Calculated properties

alpha-cristobalite SiO2 (101) surface carrying 4.9 × 10¹⁴ single silanols/cm², band of the O-H stretch of weakly hydrogen-bonded OH bonded to Si (the lower in wavenumber of 2 such; 2 modes per cell) at the reacting site before the step O-H* + SiMe3(OMe) → O-SiMe2(OMe)* + CH4, 1.6 nm² per periodic cell by PBEsol (remark: not checked against measurements; rough, from few k-points) -> absolute IR intensity A per cell (E ∥ surface, both directions summed) 1100 km/mol